## AuBa2O2Br (R-3m), (11-20) slab, slab thickness = 8.6 Å
r2SCAN+D4 results
ionization energy: 3.6 eV

## CoCl3, neutral chlorine-on-cobalt antisite defect (Cl_Co) in a sheet, simulation box of 32 atoms
HSE06 results
ionization energy: 7.8 eV

## SrO2 (Cmcm), (100) slab, slab thickness = 10.3 Å
EV93 results
ionization energy: 3.5 eV

## SrSn2Te3 (P-3m1), (11-20) surface, 11.3 Å film
HSE06 results
ionization energy: 4.2 eV

## LaCN2F (P2_1/m), (110) slab, slab thickness = 9.4 Å
r2SCAN+rVV10 results
ionization energy: 5.5 eV

## TlNaO2 (I4_1/amd), (101) slab, slab thickness = 8.5 Å
HSE06 results
ionization energy: 5.4 eV

## Zn2MgP2, (11-20) film, ~8 Å thick, indexed on the ordered crystal's axes, outermost Zn replaced by Cd
OFR2 results
ionization energy: 4.3 eV

## GaMnMg2N4 (Pmn2_1), (010) slab, slab thickness = 11.4 Å
HSE06 results
ionization energy: 4.5 eV

## HNiOCl (R3m), (010) slab, slab thickness = 6.5 Å
HSE06 results
ionization energy: 7.6 eV

## Rb3HCl2 (P-3m1), (11-20) slab, slab thickness = 9.0 Å
HSE06 results
ionization energy: 4.5 eV

## PbFrCO3F (P-6m2), (11-20) slab, slab thickness = 8.1 Å
PBEsol results
remark: doubtful: the cell isn't fully relaxed
ionization energy: 5.5 eV

## Al2InP2As (Cm), (010) slab, slab thickness = 6.0 Å
HSEsol results
ionization energy: 5.9 eV

## SnAu2SrS4 (I222), (100) slab, slab thickness = 16.2 Å
r²SCAN results
ionization energy: 5.8 eV

## Sn2HfS4Se2 (C2/m), sheet, 3L
r2SCAN+rVV10 results
ionization energy: 6.4 eV

## ordered In0.5Al0.5Cl3 (C2), sheet, 3L
OFR2 results
ionization energy: 7.9 eV

## Rb2MgHF3 (Immm), (100) surface, 6.1 Å film
HSE06 results
ionization energy: 5.3 eV

## ordered WSe0.5Te1.5 (P2/m), sheet, 1 layer thick
rVV10 results
remark: doubtful
ionization energy: 5.0 eV

## In2GeSTe2 (I4mm), (100) surface, 8.4 Å film
MS0 results
ionization energy: 4.5 eV

## ordered PtS0.75Se1.25, sheet
LAK results
remark: doubtful
ionization energy: 5.9 eV

## HgCd2S2Se (Cmc2_1), (100) slab, slab thickness = 18.9 Å
r²SCAN results
ionization energy: 5.9 eV

## ordered Cd0.2Hg0.4Zn0.4Se (R3m), (11-20) slab, slab thickness = 6.3 Å
HSE06 results
ionization energy: 6.1 eV

## ordered Mg0.2Cd0.2Zn0.6Te (Imm2), (010) slab, slab thickness = 8.8 Å
r²SCAN results
ionization energy: 5.6 eV

## In2Cs2As2S, (110) film, ~12 Å thick, indexed on the ordered crystal's axes, outermost Cs replaced by Tl
HSE06 results
ionization energy: 5.2 eV

## Cs2Hg3Ge2S8 (P-1), (001) surface, 8.5 Å film
r²SCAN results
ionization energy: 6.0 eV

## Hf3N4 (R-3m), (11-20) surface, 5.1 Å film
HSE06 results
ionization energy: 3.7 eV

## clinopyroxene CoSrGe2O6, (001) slab, slab thickness = 5.3 Å
r²SCAN results
ionization energy: 5.1 eV

## Sc2Te3 (R-3c), (0001) slab, slab thickness = 13.2 Å
LAK results
ionization energy: 5.8 eV

## Al2Ga2NP3 (R3m), (11-20) slab, slab thickness = 9.2 Å
LDA results
ionization energy: 5.5 eV

## LaPtSbO6 (P312), (11-20) surface, 10.5 Å film
vdW-DF2 results
ionization energy: 6.3 eV

## HgSe (Pmn2_1), (100) slab, slab thickness = 7.9 Å
HSE06 results
remark: doubtful: a label or description may not fit the structure that was computed
ionization energy: 5.5 eV
expt.: HgSe (F-43m): ionisation energy 5.8 eV (photoelectric threshold)

## Zr2N2Te (P6_3/mmc), (11-20) slab, slab thickness = 3.7 Å
r2SCAN+SOC results
ionization energy: 5.6 eV

## ordered In0.25Al0.75As0.5Sb0.5 (R3m), (11-20) slab, slab thickness = 10.6 Å
LDA results
ionization energy: 5.1 eV